Al17N3O21 (space group P1, #1) by derived from diffusion Monte Carlo on cohesion (with LDA's fixed nodes) and from the RPA on formation and cohesion (on r2SCAN's orbitals) -> RPA underestimation of the cohesive energy 0.30 eV per atom
B2S6Sr3 (space group C2/c, #15) by derived from diffusion Monte Carlo on cohesion (with LDA's fixed nodes) and from the RPA on formation and cohesion (on r2SCAN's orbitals) -> RPA underestimation of the cohesive energy 0.22 eV per atom